compound	space group	theory	result
C8H8O4F2	P-1	r2SCAN+rVV10	electron m* at 14° relative to [1−11] 0.99 m0; electron m* at 19° relative to [111] 4.0 m0; electron m* at 10° relative to [10−1] 12 m0
C10H22N4O10	C2	r2SCAN+rVV10	effective mass of electrons along the crystallographic a axis 4.2 m0; effective electron mass in the b direction 16 m0
AuSeSrTe2Y	Cmcm	r2SCAN+rVV10	effective mass of electrons along the crystallographic a axis 0.40 m0; electron effective mass along c 0.98 m0; effective electron mass in the b direction 1.4 m0
CsCeSn2Cl8	P-1	r2SCAN+U	electron m* at 8° relative to [1−10] 24 m0
Cl6MgPt	C2/m	r2SCAN+rVV10	me* along [101] 1.2 m0; effective electron mass in the b direction 3.4 m0; me* along [10−1] 3.6 m0
C13H16Br2Zr	P-1	r2SCAN+rVV10	electron m* at 24° relative to [101] 6.2 m0; electron m* at 23° relative to [11−1] 10 m0; electron m* at 20° relative to [1−1−1] 42 m0
AgK3S8U3	R-3m	r2SCAN+rVV10	me* (∥ ab) 3.2 m0
rokühnite (FeCl2·2H2O)	-	r2SCAN+U+rVV10	electron effective mass at 3° from the normal to the ab plane 5.9 m0
CuO3Ta	R-3	r2SCAN meta-GGA	me* (∥ ab) 1.8 m0; electron effective mass along c 4.8 m0
FeGaLa2O6	P2_1/c	r2SCAN+U	electron effective mass at 3° from the normal to the ab plane 7.5 m0; effective electron mass in the b direction 14 m0; electron effective mass at 3° from the a axis 14 m0
Na3La2HoSe6	C2/m	r2SCAN+rVV10	effective electron mass in the b direction 0.56 m0; mn* at 10° to the bc-plane normal 0.57 m0; electron effective mass me* at 10° from c 0.64 m0
RbHfF5	Cmce	r2SCAN meta-GGA	electron effective mass along c 1.7 m0; effective electron mass in the b direction 1.8 m0